Q: What does HISS give for a Bi atom occupying a Pb lattice site in monoclinic Na2CdPbO4 (space group P2/m) (substitution level 1/4)?
A: The calculated gap between filled and empty levels is 0.811 eV, the net spin moment of the cell is 1 μB and the largest spin moment on one atom is 0.218 μB.